{"compound": "GeSi", "space_group": "Pmma, No. 51", "system": "2 + 2 superlattice", "method": "Tersoff (force field)", "mean atomic volume [Å3/atom]": 21.3}